PBEsol gives the band of the bend of GeH bonded to three Ge (10 modes per cell) at the reacting site before the step Ge-H* + SiMe3(NMe2) → Ge-SiMe3* + HNMe2 on Ge(111) with a full monolayer of H in on-top sites (A_cell = 1.2 nm²) (remark: not checked against measurements) an infrared intensity per cell for polarization perpendicular to the surface of 0.0 km/mol. PBEsol predicts that the band of the O-H stretch of OH bonded to Zr (one mode per cell) at the reacting site after the step Zr-O-H* + HfCl4 → Zr-O-HfCl3* + HCl (earlier: ZrCl4 binds at O-H and loses Cl as HCl, then H2O replaces the grafted group's Cl with OH, releasing HCl (three times)) on α-cristobalite SiO2(101) with 4.9 single silanols per nm² (1.6 nm² cell) (remark: not checked against measurements; the product may have lower forms) has an infrared intensity per cell for polarization perpendicular to the surface of 35 km/mol. rev-vdW-DF2 gives the band of the Si-H stretch of SiH bonded to three Mo (one mode per cell) at the reacting site after the step SiH4 → SiH3* + H* on uncovered (110) face of molybdenum (A_cell = 1.1 nm²) (remark: not checked against measurements; the product may have lower forms) an infrared intensity per cell for polarization perpendicular to the surface of 35 km/mol. PBEsol gives the band of the O-H stretch of OH bonded to Ga and In (mixed with the O-H stretch of OH bonded to two Zn; one mode per cell) at the reacting site after the step O-H* + O-SiH3* → (O)2SiH2* + H2 (earlier: SiH3(NiPr2) binds at O-H and loses NiPr2 as HNiPr2) on amorphous InGaZnO4 with 6.9 OH per nm² (1.2 nm² cell) (remark: not checked against measurements; one small patch, and a learned potential made the glass; the product may have lower forms; rough, from few k-points) a sum of the two in-plane components of the infrared intensity per cell of 46 km/mol. r2SCAN+rVV10 gives the band of the bend of OH bonded to two Hf (the highest in wavenumber of 4 such; one mode per cell) at the reacting site after the step O-H* + SiCl4 → O-SiCl3* + HCl on hydroxylated (-111)-oriented monoclinic HfO2 surface with 2.3 × 10¹⁴ terminal and 2.3 × 10¹⁴ bridging OH per cm² (A_cell = 1.3 nm²) (remark: not checked against measurements; the product may have lower forms) an infrared intensity per cell for polarization perpendicular to the surface of 2.9 km/mol. PBEsol predicts that the band of the antisymmetric C-H stretch of CH3 bonded to Ru and Si (2 modes per cell) at the reacting site before the step SiMe3* → SiMe2* + Me* (earlier: SiMe3(NMe2) dissociates at its bond to NMe2) on uncovered (0001) face of ruthenium (A_cell = 1.0 nm²) (remark: not checked against measurements) has an infrared intensity per cell for polarization perpendicular to the surface of 0.0 km/mol. rev-vdW-DF2 gives the band of the bend of CH bonded to two C (the 6th highest in wavenumber of 9 such; one mode per cell) at the reacting site after the step O-H* + SiPh(OMe)3 → O-SiPh(OMe)2* + MeOH on hydroxylated α-Al2O3(0001) (15.3 bridging OH/nm²) (A_cell = 1.4 nm²) (remark: not checked against measurements; the product may have lower forms) an infrared intensity per cell for polarization perpendicular to the surface of 0.4 km/mol. PBEsol gives the band of the Si-H stretch of SiH bonded to three Si (one mode per cell) at the reacting site before the step O-H* + O-HfCl3* → (O)2HfCl2* + HCl (earlier: HfCl4 binds at O-H and loses Cl as HCl) on OH/H-terminated Si(100)-(2×1) (one of each per dimer, all OH on the same side of the dimer row) (A_cell = 1.2 nm²) (remark: not checked against measurements; rough, from few k-points) a sum of the two in-plane components of the infrared intensity per cell of 8.0 km/mol.